First-principles data

cubic LuNi₄Bi in F4̄3m | r2SCAN | net magnetic moment: 0.3 μB per atom
monoclinic In₂ClF in P2₁/m | r²SCAN+rVV10 | net magnetic moment: 0.0 μB per atom
orthorhombic LaLu₂O₄I in Cmcm | PBE | net magnetic moment: 0.0 μB per atom
triclinic Co₂V₃O₁₀ in P1̄ | r2SCAN | net magnetic moment: 0.1 μB per atom
rhombohedral Co₃TeO₆ in R3 | r²SCAN+U+rVV10 (remark: the magnetic order is undecided) | net magnetic moment: 0.0 μB per atom
orthorhombic Mo₇O(P₂O₇)₆ in Amm2 | r²SCAN+U | net magnetic moment: 0.3 μB per atom
hexagonal Re₇B₃ in P6₃mc | PBE | net magnetic moment: 0.0 μB per atom
cubic BaLaTl₂ in Fm3̄m | r²SCAN+rVV10 | net magnetic moment: 0.0 μB per atom
Na4O(O2) in C2/m | PBE | net magnetic moment: 0.0 μB per atom
tetragonal CaTiO₃ | r2SCAN | net magnetic moment: 0.0 μB per atom
rhombohedral SrCuIO₆ in R3 | r²SCAN+rVV10 (remark: the magnetic order is undecided) | net magnetic moment: 0.2 μB per atom
NiRh2Ir in I-4m2 | PBEsol | net magnetic moment: 0.1 μB per atom
tetragonal Cu₂MnGa in P4/nmm | r²SCAN+rVV10 | net magnetic moment: 0.0 μB per atom
tetragonal EuWN₂H in P4/mmm | r2SCAN | net magnetic moment: 1.3 μB per atom
monoclinic Li₃TlSnSe₄ in P2 | r2SCAN | net magnetic moment: 0.0 μB per atom
Mg2Mn3Ge3 in P63/mcm | r2SCAN (remark: the magnetic order is undecided) | net magnetic moment: 0.5 μB per atom
CsCl-type NiGa | PBE | net magnetic moment: 0.0 μB per atom
orthorhombic ZnFeTiO₄ in Imma | r²SCAN+U | net magnetic moment: 0.0 μB per atom
tetragonal CsTlF₄ in I4/mcm | r2SCAN | net magnetic moment: 0.0 μB per atom
tetragonal TbAgTe₂ in P4̄2₁m | r²SCAN+rVV10 (remark: 4f moments left out) | net magnetic moment: 0.0 μB per atom
ThOsAl2Si in I4mm | r2SCAN | net magnetic moment: 0.0 μB per atom
CsVBr3 in P63/mmc | HSE06 | net magnetic moment: 0.0 μB per atom
Mn2Ni5Pd in I4/mmm | r²SCAN+rVV10 | net magnetic moment: 1.4 μB per atom
trigonal Mg₂Rh₂IrBi in P3̄m1 | r2SCAN | net magnetic moment: 0.0 μB per atom
rhombohedral Th₃SbN₃F₃ in R3m | r²SCAN+rVV10 | net magnetic moment: 0.0 μB per atom
rhombohedral AgIrF₆ in R3̄ | r²SCAN+rVV10 | net magnetic moment: 0.2 μB per atom
LiScTiO4 in C2 | r2SCAN | net magnetic moment: 0.0 μB per atom
orthorhombic ordered In₀.₇₅Ga₀.₂₅Br in Cmcm | r²SCAN+rVV10 | net magnetic moment: 0.0 μB per atom
beta-Al2TiO5 in Cmcm | r2SCAN | net magnetic moment: 0.0 μB per atom
tetragonal davemaoite (CaSiO₃) | PBE | net magnetic moment: 0.0 μB per atom
orthorhombic HoLuS₃ in Cmcm | r²SCAN+rVV10 (remark: 4f moments left out) | net magnetic moment: 0.0 μB per atom
CoICl in I212121 | r²SCAN+U | net magnetic moment: 0.0 μB per atom